Simulation summary

crystal; space group; system; theory; remark; initial slope dρ_H/dB of the ordinary Hall resistivity for B ∥ a at 295 K (negative if electron-like) [×10⁻¹⁰ m³/C]; 295 K ordinary Hall coeff. (low field, B along b, − for electrons, + for holes) [×10⁻¹⁰ m³/C]; low-field ordinary Hall coefficient RH at 295 K for B ∥ c [×10⁻¹⁰ m³/C]; orientation-averaged normal Hall coefficient at 295 K (low field, negative for n-type conduction) [×10⁻¹⁰ m³/C]
La₂Al₃Ge₄; Cmce; after r2SCAN structural relaxation, unit cell with a < c < b; r2SCAN + spin-orbit coupling + Boltzmann transport with a constant relaxation time; "the same calculation in r2SCAN missed its lab check on Hall coefficients for a constant mean free path; the mean Hall coefficient's sign depends on the scattering that is assumed; so anisotropic that a polycrystal's value can lie far from the mean"; -0.367; 5.18; -2.52; 0.767